First-principles data

Compound; Space group; Functional; ΔEf [eV atom⁻¹]
Sr5Nb5O16; Pmn21; DFT-r2SCAN; -3.1
La3Au4Ge2; C2/m; DFT-r2SCAN; -0.9
Au3Ge2Bi2; C2/m; r2SCAN+rVV10; 0.1
Ag2ZnSn; P4/mmm; DFT-r2SCAN; 0.1